First-principles data

Task: estimate the DD-r²SCANH result for B3As2Sb [Imm2] (+3% uniaxial strain along [010], other dimensions held).
Answer: computed direct band gap 1.784 eV

Task: estimate the PBEsol result for Ba2YSbO6 [R-3].
Answer: electron band mass 0.41 m0

Q: What does HSE06 give for CdNa2KH5 [Immm]?
A: The computed band gap is 1.9 eV.

Task: estimate the r²SCAN+D3(BJ) result for δ-gallium selenide [P63mc] (+2% uniaxial strain along [11-20]).
Answer: strain energy 2.782 meV/atom and uniaxial normal stress (compression negative) 1.787 GPa